With r2SCAN + one-dimensional multiphonon theory with HSE06 coupling, we obtain for substitutional copper on the silicon site in zinc-blende Si<sub>0.5</sub>Ge<sub>0.5</sub> (ordered alloy, total magnetic moment 0 μB for q = -1 and 1 μB for q = -2) (remark: the spin is unsure; other routes probably dominate; such values missed their lab check badly, and real capture can be far faster) a direct nonradiative multiphonon electron capture cross section at room temperature, initial charge state -1 of 8.4e-18 cm².
With HISS + one-dimensional multiphonon theory with HSE06 coupling, we obtain for substitutional silver on the indium site in zinc-blende InP (space group F-43m) (total spin moment of 2 μB in the 0 charge state and 1 μB in the -1 charge state) (remark: from an extrapolated curve; other routes probably dominate; such values missed their lab check badly, and real capture can be far faster) a direct nonradiative multiphonon hole capture cross section at room temperature, initial charge state -1 of 3e-15 cm².
With r2SCAN + one-dimensional multiphonon theory with HSE06 coupling, we obtain for N on O's site next to Sn on In's site in InGaZnO4 (space group P2/m) (with its cations ordered, on the In site with 6 O neighbours at a mean 2.19 Å and the O site with 1 Ga + 3 In neighbours at a mean 2.15 Å, net spin 1 μB at charge +3 and 2 μB at charge +2, in a metastable form at charge +2) (remark: it has rearranged away from the named sites; one charge is never the lowest (negative U); the pair isn't bound at some charges; one vibration describes it poorly; from an extrapolated curve; such values missed their lab check badly, and real capture can be far faster) a direct nonradiative multiphonon electron capture cross section at room temperature, initial charge state +3 of 1e-15 cm².
With HSE06 + one-dimensional multiphonon theory, we obtain for substitutional osmium on the gallium site in zinc-blende GaAs (total spin moment of 0 μB in the +1 charge state and 1 μB in the 0 charge state) (remark: other routes probably dominate; such values missed their lab check badly, and real capture can be far faster) a direct nonradiative multiphonon hole capture cross section at room temperature, initial charge state 0 of 4.1e-22 cm², a direct nonradiative multiphonon hole capture cross section at T = 450 K, initial charge state 0 of 3.3e-20 cm², a hole trapping coefficient at room temperature via direct multiphonon emission, trap charge state 0 prior to capture of 6.3e-15 cm³/s and a thermal activation energy of σ<sub>p</sub> near 300 K, hole capture by the defect in charge state 0 of 0.29 eV.
Calculations on Ta on Al's site in wurtzite AlN (space group P63mc) (net spin 2 μB at charge 0 and 3 μB at charge -1) with HISS + one-dimensional multiphonon theory with HSE06 coupling (remark: the carrier changes its orbital on the way; from an extrapolated curve; such values missed their lab check badly, and real capture can be far faster) yield a direct nonradiative multiphonon electron capture cross section at room temperature, initial charge state 0 of 5.3e-14 cm².
Calculations on substitutional nitrogen on the oxygen site in C-type Sc<sub>2</sub>O<sub>3</sub> (net magnetization 1 μB (q = +4), 2 μB (q = +3), metastable geometry for q = +3) with HISS + one-dimensional multiphonon theory with HSE06 coupling (remark: it has rearranged away from the named sites; one charge is never the lowest (negative U); a lower electronic state was found; from an extrapolated curve; other routes probably dominate; such values missed their lab check badly, and real capture can be far faster) yield a direct nonradiative multiphonon electron capture cross section at room temperature, initial charge state +4 of 2.5e-18 cm².
Calculations on substitutional zinc on the hafnium site in zircon-type HfSiO<sub>4</sub> (total spin moment of 1 μB in the -1 charge state and 0 μB in the -2 charge state) with HSE06 + one-dimensional multiphonon theory (remark: one charge is never the lowest (negative U); the carrier changes its orbital on the way; from an extrapolated curve; other routes probably dominate; such values missed their lab check badly, and real capture can be far faster) yield a direct nonradiative multiphonon hole capture cross section at room temperature, initial charge state -2 of 3.9e-15 cm², a direct nonradiative multiphonon hole capture cross section at T = 150 K, initial charge state -2 of 7.8e-15 cm², a direct nonradiative multiphonon hole capture cross section at T = 450 K, initial charge state -2 of 2.5e-15 cm², a hole trapping coefficient at room temperature via direct multiphonon emission, trap charge state -2 prior to capture of 2.4e-08 cm³/s and a thermal activation energy of σ<sub>p</sub> near 300 K, hole capture by the defect in charge state -2 of -0.03 eV.
Calculations on a sulfur-on-zinc antisite defect in cubic ZnS (total spin moment of 0 μB in the 0 charge state and 1 μB in the -1 charge state) with HISS + one-dimensional multiphonon theory with HSE06 coupling (remark: a lower electronic state was found; the carrier changes its orbital on the way; from an extrapolated curve; such values missed their lab check badly, and real capture can be far faster) yield a direct nonradiative multiphonon electron capture cross section at room temperature, initial charge state 0 of 1.8e-15 cm².
Calculations on substitutional rhenium on the zinc site in wurtzite ZnO (space group P6<sub>3</sub>mc) (total spin moment of 2 μB in the +3 charge state and 3 μB in the +2 charge state) with DD-r2SCAN + one-dimensional multiphonon theory with HSE06 coupling (remark: the repulsion is overstated; such values missed their lab check badly, and real capture can be far faster) yield a direct nonradiative multiphonon hole capture cross section at room temperature, initial charge state +2 of 3.6e-23 cm².
With DD-r2SCAN + one-dimensional multiphonon theory with HSE06 coupling, we obtain for the complex formed by the oxygen vacancy and substitutional fluorine on the oxygen site in alpha-Al<sub>2</sub>O<sub>3</sub> (total spin moment of 1 μB in the 0 charge state and 0 μB in the -1 charge state) (remark: such values missed their lab check badly, and real capture can be far faster) a direct nonradiative multiphonon electron capture cross section at room temperature, initial charge state 0 of 1.1e-15 cm².
Calculations on the complex formed by nickel at an interstitial site and a substitutional nitrogen atom in c-Si (total spin moment of 1 μB in the 0 charge state and 0 μB in the -1 charge state) with r2SCAN + one-dimensional multiphonon theory with HSE06 coupling (remark: from an extrapolated curve; other routes probably dominate; such values missed their lab check badly, and real capture can be far faster) yield a direct nonradiative multiphonon electron capture cross section at room temperature, initial charge state 0 of 5.8e-19 cm² and a direct nonradiative multiphonon hole capture cross section at room temperature, initial charge state -1 of 7.1e-15 cm².
With r2SCAN + one-dimensional multiphonon theory with HSE06 coupling, we obtain for substitutional silver on the silicon site in zinc-blende SiC (total spin moment of 3 μB in the 0 charge state and 2 μB in the -1 charge state) (remark: the spin is unsure; the carrier changes its orbital on the way; from an extrapolated curve; other routes probably dominate; such values missed their lab check badly, and real capture can be far faster) a direct nonradiative multiphonon hole capture cross section at room temperature, initial charge state -1 of 4.1e-20 cm².
With HSE06 + one-dimensional multiphonon theory, we obtain for substitutional nickel on the titanium site in antiferrodistortive SrTiO<sub>3</sub> (total spin moment of 1 μB in the -1 charge state and 2 μB in the -2 charge state) (remark: one charge is never the lowest (negative U); a lower electronic state was found; depends on the cell's size; may include a distortion of the host itself; depends on where the coupling is taken; such values missed their lab check badly, and real capture can be far faster) a direct nonradiative multiphonon electron capture cross section at room temperature, initial charge state -1 of 3.6e-18 cm², a direct nonradiative multiphonon electron capture cross section at T = 150 K, initial charge state -1 of 1.3e-18 cm², a direct nonradiative multiphonon electron capture cross section at T = 450 K, initial charge state -1 of 9.7e-18 cm², a C<sub>n</sub> (300 K, direct multiphonon capture, defect charge q = -1 before capture) of 4.1e-11 cm³/s and an activation energy of the electron capture cross-section near 300 K, charge state -1 of 0.06 eV.
With r2SCAN + one-dimensional multiphonon theory with HSE06 coupling, we obtain for the complex formed by hydrogen at an interstitial site and substitutional tungsten on the hafnium site in monoclinic HfO<sub>2</sub> (net magnetization 2 μB (q = -1), 1 μB (q = -2), metastable geometry for q = -2) (remark: one charge would lose its carrier to a band; from an extrapolated curve; such values missed their lab check badly, and real capture can be far faster) a direct nonradiative multiphonon electron capture cross section at room temperature, initial charge state -1 of 2.2e-22 cm².
Calculations on a native zirconium interstitial in monoclinic ZrO<sub>2</sub> (total spin moment of 1 μB in the +1 charge state and 0 μB in the 0 charge state) with HISS + one-dimensional multiphonon theory with HSE06 coupling (remark: near or past the s-wave limit, so it only shows fast capture; such values missed their lab check badly, and real capture can be far faster) yield a direct nonradiative multiphonon electron capture cross section at room temperature, initial charge state +1 of 4e-13 cm².
With HSE06 + one-dimensional multiphonon theory, we obtain for the complex formed by a native oxygen interstitial and substitutional phosphorus on the silicon site in α-quartz SiO<sub>2</sub> (space group P3<sub>2</sub>21) (net magnetization 1 μB (q = 0), 0 μB (q = -1), metastable geometry for q = 0) (remark: from an extrapolated curve; near or past the s-wave limit, so it only shows fast capture; depends on where the coupling is taken; such values missed their lab check badly, and real capture can be far faster) a direct nonradiative multiphonon hole capture cross section at room temperature, initial charge state -1 of 1.2e-14 cm², a direct nonradiative multiphonon hole capture cross section at T = 150 K, initial charge state -1 of 1.6e-14 cm², a direct nonradiative multiphonon hole capture cross section at T = 450 K, initial charge state -1 of 1.2e-14 cm², a hole trapping coefficient at room temperature via direct multiphonon emission, trap charge state -1 prior to capture of 6.7e-08 cm³/s and a thermal activation energy of σ<sub>p</sub> near 300 K, hole capture by the defect in charge state -1 of 0.00 eV.
With HISS + one-dimensional multiphonon theory with HSE06 coupling, we obtain for the complex formed by a silicon-on-nitrogen antisite defect and substitutional boron on the silicon site in β-Si<sub>3</sub>N<sub>4</sub> (space group P6<sub>3</sub>/m) (at the N site with 3 Si neighbors (average distance 1.73 Å), spin moment 1 μB in the +1 charge state and 0 μB in the 0 charge state) (remark: the same atoms are lower as another defect; from an extrapolated curve; such values missed their lab check badly, and real capture can be far faster) a direct nonradiative multiphonon hole capture cross section at room temperature, initial charge state 0 of 2e-18 cm².
Calculations on substitutional copper on the gallium site in CuAu-type In<sub>0.5</sub>Ga<sub>0.5</sub>As (total spin moment of 1 μB in the -1 charge state and 0 μB in the -2 charge state) with r2SCAN + one-dimensional multiphonon theory with HSE06 coupling (remark: one charge would lose its carrier to a band; from an extrapolated curve; other routes probably dominate; such values missed their lab check badly, and real capture can be far faster) yield a direct nonradiative multiphonon electron capture cross section at room temperature, initial charge state -1 of 2.7e-22 cm² and a direct nonradiative multiphonon hole capture cross section at room temperature, initial charge state -2 of 1e-19 cm².
With HSE06 + one-dimensional multiphonon theory, we obtain for substitutional nitrogen on the oxygen site in bixbyite In<sub>2</sub>O<sub>3</sub> (space group Ia-3) (total spin moment of 1 μB in the 0 charge state and 0 μB in the -1 charge state) (remark: depends on where the coupling is taken; such values missed their lab check badly, and real capture can be far faster) a direct nonradiative multiphonon electron capture cross section at room temperature, initial charge state 0 of 4.3e-20 cm², a direct nonradiative multiphonon electron capture cross section at T = 150 K, initial charge state 0 of 4.1e-20 cm², a direct nonradiative multiphonon electron capture cross section at T = 450 K, initial charge state 0 of 4.2e-20 cm², a C<sub>n</sub> (300 K, direct multiphonon capture, defect charge q = 0 before capture) of 1.1e-12 cm³/s and an activation energy of the electron capture cross-section near 300 K, charge state 0 of 0.00 eV.
Calculations on the complex formed by the nitrogen vacancy and substitutional arsenic on the nitrogen site in alpha-GaN (net magnetization 0 μB (q = +1), 1 μB (q = 0), metastable geometry for q = +1) with HSE06 + one-dimensional multiphonon theory (remark: such values missed their lab check badly, and real capture can be far faster) yield a direct nonradiative multiphonon electron capture cross section at room temperature, initial charge state +1 of 1.8e-14 cm², a direct nonradiative multiphonon electron capture cross section at T = 150 K, initial charge state +1 of 4e-14 cm², a direct nonradiative multiphonon electron capture cross section at T = 450 K, initial charge state +1 of 1e-14 cm², a C<sub>n</sub> (300 K, direct multiphonon capture, defect charge q = +1 before capture) of 4.6e-07 cm³/s and an activation energy of the electron capture cross-section near 300 K, charge state +1 of -0.03 eV.
With DD-r2SCAN + one-dimensional multiphonon theory with HSE06 coupling, we obtain for the titanium vacancy in rutile TiO<sub>2</sub> (space group P4<sub>2</sub>/mnm) (net magnetization 0 μB (q = -2), 1 μB (q = -3), metastable geometry for q = -3) (remark: one charge is never the lowest (negative U); the carrier moves to other atoms on the way, and a lower barrier may exist; depends on the cell's size; such values missed their lab check badly, and real capture can be far faster) a direct nonradiative multiphonon electron capture cross section at room temperature, initial charge state -2 of 4.2e-14 cm².
Calculations on a substitutional zirconium atom in cubic diamond (C) (total spin moment of 1 μB in the +1 charge state and 0 μB in the 0 charge state) with HSE06 + one-dimensional multiphonon theory (remark: from an extrapolated curve; such values missed their lab check badly, and real capture can be far faster) yield a direct nonradiative multiphonon hole capture cross section at room temperature, initial charge state 0 of 9.9e-15 cm², a direct nonradiative multiphonon hole capture cross section at T = 150 K, initial charge state 0 of 1e-14 cm², a direct nonradiative multiphonon hole capture cross section at T = 450 K, initial charge state 0 of 1e-14 cm², a hole trapping coefficient at room temperature via direct multiphonon emission, trap charge state 0 prior to capture of 1.5e-07 cm³/s and a thermal activation energy of σ<sub>p</sub> near 300 K, hole capture by the defect in charge state 0 of 0.00 eV.
With r2SCAN + one-dimensional multiphonon theory with HSE06 coupling, we obtain for substitutional silver on the germanium site in rutile GeO<sub>2</sub> (net magnetization 0 μB (q = +1), 1 μB (q = 0), metastable geometry for q = +1) (remark: other routes probably dominate; such values missed their lab check badly, and real capture can be far faster) a direct nonradiative multiphonon hole capture cross section at room temperature, initial charge state 0 of 1.5e-23 cm².
With HISS + one-dimensional multiphonon theory with HSE06 coupling, we obtain for the complex formed by the oxygen vacancy and substitutional yttrium on the zirconium site in ordered Hf<sub>0.5</sub>Zr<sub>0.5</sub>O<sub>2</sub> (space group Pc) (at an O site coordinated by 1 Hf and 2 Zr (mean distance 2.11 Å), magnetic moment 0 μB in charge state -1 and 1 μB in charge state -2, metastable configuration in charge state -1) (remark: one charge is never the lowest (negative U); the pair isn't bound at some charges; such values missed their lab check badly, and real capture can be far faster) a direct nonradiative multiphonon electron capture cross section at room temperature, initial charge state -1 of 8.7e-18 cm².